First-principles data

Calculations on CdPbSSe in R3m with PBEsol yield a reciprocal of the direction-averaged inverse hole effective mass of 0.455 m₀.

With r2SCAN, we obtain for the Ca_Y defect in AgYMg in P31m (1 in 9) a DOS near EF (about ±0.4 eV) of 0.779 states/eV per atom.

Calculations on a cubic aluminum nitride(110) slab in F-43m (7.7 Å film) with PBE+D3(BJ) yield an electron affinity χ of 3.1 eV. When AlN (P63mc) is measured, the electron affinity is 1.9 eV.

With PBEsol, we obtain for the Sb_Sn defect (site 3 of 5) in ordered Sn0.5Ge0.4Si0.1 in Cm (1 in 15) a lattice parameter along the a axis of 7.482 Å, a cell length b of 4.316 Å, a unit cell dimension c of 17.85 Å, an average distance from the dopant site to its 4 nearest neighbors of 2.818 Å and a per-atom volume change ΔV/V0 of 0.739 %.

With r2SCAN, we obtain for the O_N defect (next to 1 Al, 1 Ga and 2 In) in Al3Ga2InN6 in Cm (1 in 18) a lattice parameter along the a axis of 11.81 Å, a cell length b of 3.183 Å, a unit cell dimension c of 7.636 Å, an average distance from the dopant site to its 4 nearest neighbors of 2.053 Å and a per-atom volume change ΔV/V0 of 0.377 %.

With rev-vdW-DF2, we obtain for the Al_Mo defect (site 2 of 4) in ordered MoS0.25Se1.75 in P3m1 (1 in 12) a net spin magnetisation per cell of 0.902 μB and a maximum site-projected spin moment of 0.227 μB.

Calculations on BAlNP in R3m with PBEsol yield a lattice parameter along the a axis of 3.158 Å and a unit cell dimension c of 15.89 Å.

With rSCAN, we obtain for a Bi2Ca(001) slab in Cmcm (4.5 Å film) (remark: doubtful: it includes the strain energy of another functional's geometry) a surface energy per unit area of 0.4 J/m^2.

Calculations on the Vac_Cd[0] defect (site 2 of 3) in SnAl2Cd3O8 in Cm (28-atom cell, from the pure elements) with PBEsol yield a defect formation enthalpy ΔHf of 5.2 eV.

Calculations on a neutral H interstitial in Al2PAs in P-4m2 (32-atom cell) with PBEsol yield a greatest distance moved by any host atom of 1.030 Å.

With PBEsol, we obtain for a CuPt-ordered GaP0.5As0.5(11-20) slab in R3m (7.8 Å film) an average nearest-neighbor distance of 2.359 Å, a vertical distance between the film's topmost and bottommost nuclei of 6.581 Å and a separation of the closest pair of atoms of 2.325 Å.

Calculations on the Pb_In defect in rock-salt indium nitride in Fm-3m (1 in 16) with PBE yield a DOS near EF (about ±0.4 eV) of 0.067 states/eV per atom.

With rev-vdW-DF2, we obtain for PtMo3SSe4Te3 in Pm a DOS near EF (about ±0.4 eV) of 0.226 states/eV per atom.

With LDA, we obtain for the O_N defect (next to 6 Ti) in InTi3N4 in Pm-3m (1 in 16) a DOS near EF (about ±0.4 eV) of 0.392 states/eV per atom.

Calculations on an ordered Hf0.5Ti0.5Si2(010) slab in Amm2 (7.2 Å film) with LDA yield a DOS near EF (about ±0.2 eV) of 0.727 states/eV per atom.

Calculations on the Vac_W[0] defect in 2H-tungsten diselenide (under +0.8% of biaxial strain in the (0001) plane, 24-atom cell) with PBE+D3(BJ) yield an average outward relaxation of the first-neighbor shell around the defect of -0.024 Å and a greatest distance moved by any host atom of 0.066 Å.

With PBE+D3(BJ), we obtain for a neutral Se vacancy (next to 3 In) in InGaSe2 in P-6m2 (32-atom cell) an average outward relaxation of the first-neighbor shell around the defect of -0.278 Å and a greatest distance moved by any host atom of 0.284 Å.

Calculations on ordered Sc0.25Al0.75N in P3m1 with PBEsol yield a lattice parameter along the a axis of 3.200 Å and a unit cell dimension c of 10.24 Å.

With rev-vdW-DF2, we obtain for a Hg3Li(0001) slab in P63/mmc (4.7 Å film) a DOS near EF (about ±0.2 eV) of 0.416 states/eV per atom.

With r2SCAN+D3(BJ), we obtain for TaWS3Se in P3m1 a lattice parameter along the a axis of 3.279 Å and a unit cell dimension c of 12.44 Å.

Calculations on In5P2As2Sb in Imm2 with PBE+D3(BJ) yield a computed band gap of 0.0 eV.

With RPBE, we obtain for AlGa2ScIn2N6 in Cm a reciprocal of the direction-averaged inverse hole effective mass of 1.195 m₀.

Calculations on an ordered Ga0.2Al0.8Sb(100) slab in Imm2 (8.7 Å film) with PBEsol yield a surface energy per unit area of 0.6 J/m^2.

Calculations on a CoFe2(100) slab in Fmmm (5.6 Å film) with MEAM (force field) yield a surface energy per unit area of 2.4 J/m^2.